r2SCAN+rVV10 gives the Cr(110)/monazite-structured LaPO4(010) interface an interfacial separation of 1.59 Å. r2SCAN+rVV10 predicts that ScAl3(111) (Pm-3m)/MgBr2(0001) (P-3m1) (remark: this method failed a lab check: work of separation) has a work of interfacial separation of 0.225 J/m². r2SCAN+rVV10 gives I41/amd WB(001) on P63/mmc C(0001) a work of interfacial separation of 0.489 J/m², a smallest cross-interface atomic separation of 3.24 Å and a work function of WB minus that of C of 0.397 eV. r2SCAN+rVV10 predicts that LiCl(100) (Fm-3m)/ScAlO3(001) (Pnma) has a work of interfacial separation of 0.745 J/m², a smallest cross-interface atomic separation of 1.89 Å and an interface dipole Δ of -0.388 eV.